Simulation summary

compound & case & functional & remark & result \\
\hline
TiN(111) with θ(O) = 1 at the next N sites and θ(H) = 1/3 on top of the O & reaction O-H* + Zr(NMe2)4 → O-Zr(NMe2)3* + HNMe2 (with further changes of bonds; Zr(NMe2)4 = tetrakis(dimethylamido)zirconium), 0.93 nm² cell, gas at 10 Pa & transition-state theory on optB88-vdW//r²SCAN+rVV10 & r2SCAN+rVV10 missed its lab check on sticking probabilities; a lower, reacted state exists; an upper limit; no saddle was found; other bonds change too & log10(net TOF / s⁻¹) at 150 °C, without competing reactions 4.2; log10(net TOF / s⁻¹) at 250 °C, without competing reactions 4.1; log10(net TOF / s⁻¹) at 350 °C, without competing reactions 4.1; log10(net TOF / s⁻¹) at 450 °C, without competing reactions 4.1 \\
amorphous HfO$_{2}$ with 6.7×10¹⁴ OH/cm² & reaction O-H* + HfCp(NMe2)3 → O-Hf(C5H5)(NMe2)2* + HNMe2 (HfCp(NMe2)3 = (cyclopentadienyl)tris(dimethylamido)hafnium) at a full inhibitor layer of 1-hexyne (bound by BuCCH + OH* → C6H9* + H2O; 5.0 per nm²), 1.19 nm² cell, gas at 10 Pa & transition-state theory on HSE06-D3(BJ)//r²SCAN+rVV10 & not checked against measurements; from a constrained structure, not a true saddle; one patch of a glass that a learned potential made; the final products' energy is unknown; with estimated vibrations & log10(net TOF / s⁻¹) at 150 °C, without competing reactions -94.1; log10(net TOF / s⁻¹) at 250 °C, without competing reactions -77.5; log10(net TOF / s⁻¹) at 350 °C, without competing reactions -66.2 \\
Cu (111), bare & reaction Ru(chd)(CO)3 → Ru(chd)(CO)2* + CO* (Ru(chd)(CO)3 = tricarbonyl(1,3-cyclohexadiene)ruthenium) at a full inhibitor layer of 3-hexyne (bound by hexyne → C6H9* + ½ H2; 2.7 per nm²), less one molecule per cell,, 1.48 nm² cell, gas at 10 Pa & transition-state theory on optB88-vdW//r²SCAN+rVV10 & not checked against measurements; the inhibitors move aside, over an unknown barrier; the product can fall back, so it assumes a further step that takes 1 s; with estimated vibrations & log10(net TOF / s⁻¹) at 150 °C, without competing reactions -3.5; log10(net TOF / s⁻¹) at 250 °C, without competing reactions -5.6; log10(net TOF / s⁻¹) at 350 °C, without competing reactions -7.0 \\
amorphous SiO$_{2}$ with 4.1×10¹⁴ OH/cm² & reaction O-[C3H9Si]* + NiCp2 → O-Ni(C5H5)* + [C3H9Si]C5H5 (NiCp2 = bis(cyclopentadienyl)nickel) at a full inhibitor layer of (dimethylamino)trimethylsilane (bound by SiMe3(NMe2) + H* → SiC3H9* + C2H7N; 2.8 per nm²), less one molecule per cell,, 1.45 nm² cell, gas at 10 Pa & transition-state theory on ωB97M-V//r²SCAN+rVV10 & not checked against measurements; a higher saddle may lie on the way; an unconfirmed saddle; includes a rearrangement of the surface; one patch of a glass that a learned potential made; the slab has a lower form; with estimated vibrations & log10(net TOF / s⁻¹) at 150 °C, without competing reactions -32.3; log10(net TOF / s⁻¹) at 250 °C, without competing reactions -26.2; log10(net TOF / s⁻¹) at 350 °C, without competing reactions -22.1 \\
Mo (110), bare & reaction Ru(acac)2(CO)2 → C12H13O6Ru* + H* (by C-H scission; Ru(acac)2(CO)2 = bis(acetylacetonato)dicarbonylruthenium), 1.54 nm² cell, gas at 10 Pa & transition-state theory on r²SCAN+rVV10 & this method missed its lab check on sticking probabilities; a lower path may exist; the adsorbed molecule has a nearly broken bond; with estimated vibrations & log10(net TOF / s⁻¹) at 150 °C, without competing reactions 4.1; log10(net TOF / s⁻¹) at 250 °C, without competing reactions 4.1; log10(net TOF / s⁻¹) at 350 °C, without competing reactions 4.0; log10(net TOF / s⁻¹) at 450 °C, without competing reactions 4.0 \\
Ru (0001), bare & reaction [C6H17N2Si]* + HfCp2Me2 → Me* + [C6H17N2Si]Hf(C5H5)2Me* (HfCp2Me2 = bis(cyclopentadienyl)dimethylhafnium) at a full inhibitor layer of bis(dimethylamino)dimethylsilane (bound by SiMe2(NMe2)2 → SiC6H17N2* + ½ H2; 1.9 per nm²), 1.57 nm² cell, gas at 10 Pa & transition-state theory on r²SCAN+rVV10 & not checked against measurements; an unconfirmed saddle; with estimated vibrations & log10(net TOF / s⁻¹) at 150 °C, without competing reactions -21.4; log10(net TOF / s⁻¹) at 250 °C, without competing reactions -18.0; log10(net TOF / s⁻¹) at 350 °C, without competing reactions -16.1 \\
bare W(110) & reaction HfCp2Me2 → Hf(C5H5)2Me* + Me* (HfCp2Me2 = bis(cyclopentadienyl)dimethylhafnium) at a full inhibitor layer of aniline (bound by aniline → C6H6N* + ½ H2; 2.7 per nm²), less one molecule per cell,, 1.48 nm² cell, gas at 10 Pa & transition-state theory on optB88-vdW//r²SCAN+rVV10 & not checked against measurements; a lower path may exist; the product can fall back, so it assumes a further step that takes 1 s; with estimated vibrations & log10(net TOF / s⁻¹) at 150 °C, without competing reactions -5.0; log10(net TOF / s⁻¹) at 250 °C, without competing reactions -7.2; log10(net TOF / s⁻¹) at 350 °C, without competing reactions -8.7 \\
native oxide of molybdenum, modeled as amorphous MoO$_{3}$ with 4.1 OH per nm² & reaction O-H* + Ru(cymene)(chd) → O-Ru(cymene)(chd·H)* (Ru(cymene)(chd) = (1,3-cyclohexadiene)(p-cymene)ruthenium), 1.46 nm² cell, gas at 10 Pa & transition-state theory on HSE06-D3(BJ)//r²SCAN+rVV10 & r2SCAN+rVV10 missed its lab check on sticking probabilities; a lower path may exist; an upper limit; from a constrained structure, not a true saddle; one patch of a glass that a learned potential made; the product can fall back, so it assumes a further step that takes 1 s; with estimated vibrations & log10(net TOF / s⁻¹) at 150 °C, without competing reactions -7.2; log10(net TOF / s⁻¹) at 250 °C, without competing reactions -5.9; log10(net TOF / s⁻¹) at 350 °C, without competing reactions -6.5; log10(net TOF / s⁻¹) at 450 °C, without competing reactions -7.7 \\